the reaction Hf(HCl)Cp2NCl* → HfCp2NCl* + HCl* on Hf/N-terminated HfN(100); rev-vdW-DF2 (remark: a reactant or product has no intact minimum); r(Hf···Cl) of the scissile bond in the transition structure: 3.46 Å; ν$_{imag}$ of the transition state (magnitude, slab frozen): 24 cm-1; net Bader charge of the adsorbate at the transition state: -1.32 e; zero-point energy contribution to the forward activation barrier: 0.00 eV
wurtzite Al$_{0.67}$Sc$_{0.33}$N(0001) film sandwiched between two Ir(111) electrodes under short-circuit boundary conditions, 8 cation planes thick, ordered alloy with zigzag chains of the rarer cation, fcc Ir strained to fit the film, abrupt single-domain model, polarized from bottom to top, with one N moved from the film's outermost layer into the electrode at the top interface, one per 55 Å², neutral cell, planes counted from the interface that the polarization points away from; r2SCAN+rVV10 (remark: not checked against measurements); out-of-plane polar cation–anion displacement δ$_{z}$ in cation plane 7: 0.49 Å; out-of-plane polar cation–anion displacement δ$_{z}$ in cation plane 8: 0.65 Å
P-3m1 HfS$_{2}$ doped with 3.1×10^20 cm^-3 Br on S sites (1.04% substitution), layered bulk, neutral dopants in a periodic supercell, undoped r2SCAN+rVV10 lattice parameters, without SOC; TASK on r2SCAN+rVV10 geometries (remark: the same calculation in HSE06 missed its lab check); optical effective mass m*$_{opt}$ from rigidly filling the undoped host's conduction band with as many electrons: 0.680 m₀; rigid-band unscreened plasma energy of the pristine host at equal electron density: 0.793 eV
Sn-doped monoclinic ZrO$_{2}$ (P21/c) with 6.25% of cation sites substituted, Zr$_{30}$Sn$_{2}$O$_{64}$ SQS supercell, one configuration, matched to the polar phase's (111) plane at +2% biaxial strain, own lowest-energy orientation; r2SCAN+rVV10; average AIM (Bader) charge of Sn: 2.60 e; average AIM (Bader) charge of Zr: 2.68 e; average AIM (Bader) charge of O: -1.34 e
F-decorated V_O near the interface between the (100) face of orthorhombic Hf$_{0.5}$Zr$_{0.5}$O$_{2}$ and amorphous SiO$_{2}$, in the amorphous SiO$_{2}$, 1.9 Å away from interface 1; HSE06 (remark: one site in one model; the defect moves or rebonds away from this site; a nearby site is lower; a lower state of another sort isn't counted; not checked against measurements); binding energy (positive if bound) relative to interstitial F 5.9 Å into the amorphous SiO2 (Fermi level at the VBM of orthorhombic Hf0.5Zr0.5O2): 3.38 eV
wurtzite GaN (P63mc), Pd on Ga's site, charge 0, spin 3/2, about C3v symmetry, nucleus: N with 4 Ga at 1.94 to 1.95 Å, 4.92 Å from the atom with the most spin, mean of 3 alike; r2SCAN on HSE06 geometries (remark: in a test radical the isotropic part was over 25% off the all-electron value); isotropic ¹⁴N hfcc: 1.15 MHz; dipolar hyperfine coupling T of ¹⁴N (A∥ = A$_{iso}$ + 2T): 0.32 MHz
cubic boron phosphide, aluminum in an interstitial position, charge state +2, 1 unpaired electron; r²SCAN (remark: the force constants are rough; sensitive to a small gap between the defect's levels); force constant k of the Al–B stretch (4 nearest B atoms): 8.8 eV/Å²; force constant k of the Al–P stretch (6 nearest P atoms): 6.3 eV/Å²
germanium (100) surface (2×1) whose dimers each carry one hydrogen atom and one OH group, with all the groups on the same side of the row, surface Ge atom (bonded to O and 2 Ge, and to C of the adsorbate; 1.5 Å below the adsorbate-free surface's top heavy atom) beside reacted C2H4 (inserted into a surface Ge-Ge bond), at a coverage of 0.78/nm²; r2SCAN+rVV10 (remark: other products may be lower); Ge–O bond length: 1.81 Å; shortest Ge–Ge bond length: 2.43 Å; longest Ge–Ge bond: 2.44 Å; Ge–C(ads) bond length: 1.98 Å
gaseous Zn(Me-amd)2, name: bis(N,N'-dimethylacetamidinato)zinc; G0W0@ωB97X-D3(BJ)//ωB97X-D3(BJ); vertical ionization energy from occupied level 1 (counted from the HOMO, degenerate levels as one): 7.5 eV
cubic ordered AlSb$_{0.75}$As$_{0.25}$ (P$\bar{4}$3m, No. 215), substitutional gadolinium impurity at the aluminum site, chemically ordered alloy; r2SCAN+rVV10 with HSE06 band edges; sole stable charge state: 0.00 e
the reaction CHCCHCHCHC* → CCHCHCHCC* + H* on Al/Ru-terminated RuAl(110); rev-vdW-DF2 (remark: not checked against measurements); ΔE$_{rxn}$ (species adsorbed separately): 0.22 eV
amorphous SiO$_{2}$ surface with an OH density of 4.1 nm⁻², reaction O-H* + O-Fe(iPr-amd)* → (O)2Fe* + HiPr-amd (later ligand exchange; following O-H* + Fe(iPr-amd)2 → O-Fe(iPr-amd)* + HiPr-amd; the grafted Fe is bonded to one O of the surface; iPr-amd = N,N'-diisopropylacetamidinato), slab model with a 1.45 nm² lateral cell; HSE06-D3(BJ)//r2SCAN+rVV10 (remark: r2SCAN+rVV10 missed its lab check on barriers; a lower path may exist; may be largely strain; one patch of a glass that a learned potential made); energy barrier: 0.15 eV; backward barrier from the adsorbed products: 1.05 eV; effective energy barrier including the desorption step (largest climb from any state to any later state): 2.33 eV